Simulation summary

Crystal & Functional & Remark & Result \\
\hline
Ti adatom on freestanding pristine 1H-WSe$_2$ monolayer, biaxially stretched by 4% & HSE06+rVV10 on r2SCAN+rVV10 geometries & the same calculation in r2SCAN+rVV10 missed its lab check; may not be converged & E$_{TS}$ (through-sheet penetration, free atom = 0) -1.38 eV \\
one Ga adatom on free-standing monolayer 1T-PtSe$_2$ with one Pt vacancy & rev-vdW-DF2 on r2SCAN+rVV10 geometries & the same calculation in r2SCAN+rVV10 missed its lab check & E$_{TS}$ (through-sheet penetration, free atom = 0) -1.89 eV; transition-state energy for passing through the sheet, relative to an adatom on the pristine sheet -0.17 eV \\